Calculated properties

rutile CoF₂
functional: DFT (PBE)
calculated minimum direct band gap: 0.817 eV

CoPd (space group No. 166), +2.25% uniaxial strain along [0001], other dimensions held
functional: DFT (PBE)
N(E) within ~0.2 eV of E_F: 1.194 states/eV per atom
mean magnitude of the group velocity on the Fermi surface: 3.362 10⁵ m/s
DOS spin polarization near E_F: -74.91 %
largest local spin magnetic moment μ_spin: 1.941 μB
strain energy per atom: 6.555 meV per atom
σ (uniaxial, tension positive): 6.851 GPa
observed: unstrained CoPd (phase not stated): ordered moment = 2 μB (for Co, neutron diffraction)

LaYAl₂O₆ (space group No. 121), +1.5% biaxial strain in the (001) plane
functional: SevenNet-0 (machine-learned potential)
strain energy per atom: 4.253 meV per atom
average in-plane stress (tensile positive): 4.127 GPa

LiTi₂Mn₆O₁₃ (space group No. 148)
functional: r2SCAN meta-GGA
largest local spin magnetic moment μ_spin: 3.930 μB

Li₇NbO₆ (space group No. 146)
functional: PET-OMat-S (machine-learned potential)
average volume per atom: 9.5 Å^3/atom

CdZnW4O10 (space group Amm2)
functional: DFT (PBEsol)
formation energy: -1.56 eV atom⁻¹

Gd₂SeO (space group No. 166)
functional: SevenNet-l3i5 (machine-learned potential)
softest optical mode frequency at q = 0 (negative if unstable): 104.6 cm-1

NaMgGaO3 (space group C2/c)
functional: DFT (PBE)
formation energy: -1.81 eV atom⁻¹

SnSb₂O₆ (space group No. 146)
functional: PBE+D3(BJ)
θ_D^el: 237.1 K

Ti₄TaW₃C₄ (space group No. 8)
functional: PET-MAD-S 1.6 (machine-learned potential)
formation energy: -0.57 eV atom⁻¹

CrPS₄, atomically thin sheet
functional: HSE06 hybrid DFT
largest local spin magnetic moment μ_spin: 3.028 μB

Pb₂BiNbO₆ (space group No. 38), -3% biaxial strain in the (010) plane
functional: RPBE
remark: doubtful: it relaxed to a cell whose proportions differ from the given one's by over 8%
hole effective mass m_h* harmonically averaged over directions: 0.813 mₑ
strain energy per atom: 7.909 meV per atom
average in-plane stress (tensile positive): -2.266 GPa

K2AgBi (space group Cmcm), +1.5% uniaxial strain along [100]
functional: DFT (PBE)
distance from Bi to its farthest first-shell neighbor: 2.819 Å
average strain perpendicular to the loading direction: -0.207 %

ordered In₀.₇₅Ga₀.₂₅Se₀.₇₅S₀.₂₅ (space group No. 156)
functional: MACE-MPA-0+D3(BJ) (machine-learned potential)
G_VRH: 19.22 GPa
polycrystalline Young's modulus (Hill): 48.65 GPa
elastic stiffness coefficient c11: 76.54 GPa
elastic stiffness coefficient c12: 28.18 GPa
elastic stiffness coefficient c13: 13.79 GPa
elastic stiffness coefficient c33: 54.96 GPa

TiSnS4 (space group P-3m1), on the lattice of HfSnS4
functional: HSE06 hybrid DFT
calculated E_g: 1.25 eV

Na₂LiSbO₄ (space group No. 187)
functional: DFT (PBE)
formation energy: -1.32 eV atom⁻¹